An ordered alloy with Ga on 1 of 6 Al sites in AlN (P63mc) (wurtzite structure, neutral Al5GaN6 cell of symmetry P31m, in tension along [0001], other stresses relaxed) was studied in RPBE, where its Cauchy stress at 14.1% tensile strain equals 33.6 GPa, its Cauchy stress at 15% tensile strain equals 33.4 GPa, its Cauchy stress at 15.3% tensile strain equals 33.2 GPa and its Cauchy stress at 17.5% tensile strain equals 25.0 GPa.
Within RPBE, ordered Sn-for-Si substitution (1 per 32 Si sites) in Si (Fd-3m) (electrically neutral I-43m cell of Si31Sn, tensile test along [111], fully relaxed apart from the imposed strain) is found to have a Cauchy stress at 1% tensile strain of 1.65 GPa, a Cauchy stress at 2.5% tensile strain of 4.04 GPa, a Cauchy stress at 5% tensile strain of 7.76 GPa, a Cauchy stress at 7.5% tensile strain of 11.0 GPa, a Cauchy stress at 10% tensile strain of 13.8 GPa and a Cauchy stress at 12.5% tensile strain of 15.8 GPa.
GaAs (F-43m) (under a constant hydrostatic pressure of 8 GPa, in tension along [100], other stresses relaxed, stress and strain counted from the hydrostatic state) was studied in GGA-PBEsol (remark: past the first instability in r2SCAN), where its Cauchy stress at 27.5% tensile strain equals 21.2 GPa and its Cauchy stress at 30% tensile strain equals 19.5 GPa.